First-principles data

compound & space group & system & theory & remark & result \\
\hline
HgB2C8N8 & P-3m1 & ultrathin sheet, 1 layer & r²SCAN+D3(BJ)+SOC & - & E_vac − E_VBM 9.88 eV \\
La2Cu3Ga4Al & P-4m2 & - & DFT-HSE06 & - & density of states N(E) averaged over approximately E_F ± 0.4 eV 0.374 states/eV per atom \\
SrPuO4 & R-3m & niobium-for-plutonium substitution, 1 in 4 & DFT-r2SCAN & - & substitution energy 0.85 eV \\
RuNiSi & Pnma & - & optB86b-vdW & - & density of states N(E) averaged over approximately E_F ± 0.4 eV 0.821 states/eV per atom \\
Hf2Ni2GaBi & I-42d & - & DFT-PBEsol & without LO-TO splitting & highest phonon wavenumber at q = 0 (without LO–TO splitting) 251 cm^-1 \\
Cs2HfCl4Br2 & C2/m & - & DFT-HSE06 & - & unit-cell edge length a 13.07 Å; lattice constant b 7.540 Å; c 6.419 Å; theoretical density 3.917 g cm⁻³; mean nearest-neighbour distance 2.779 Å; angle β between the conventional lattice vectors a and c 88.88 deg \\
Hf8InGaAl2N4 & Imm2 & - & PET-MAD-S 1.6 (machine-learned potential) & - & bulk modulus 140 GPa \\
ScPdSi & P31m & - & HSE03 & - & density of states N(E) averaged over approximately E_F ± 0.4 eV 0.427 states/eV per atom \\
(100) Mg2Cd3S3Se2 surface & Imm2 & 8.3 Å film & DFT-r2SCAN & - & E_vac − E_VBM 6.16 eV \\
SrMgAl4 & P6/mmm & - & DFT-PBEsol & - & cell volume per atom 21.9 Å3/atom \\
ScNi2Ge3 & I4/mmm & (101) surface, 7.7 Å film & DFT-r2SCAN & - & mean nearest-neighbour distance 2.388 Å; film thickness measured between the outermost atomic centers 7.722 Å; smallest interatomic separation 2.242 Å \\
BaCeN2 & P63/mmc & neutral N interstitial, 32-atom cell & DD-r²SCANH & - & computed largest energy gap near the Fermi level 0.550 eV; computed E_gap (HOMO-LUMO) 0.000 eV; net spin magnetisation per cell 1 Bohr magnetons; largest on-site spin moment 0.231 Bohr magnetons \\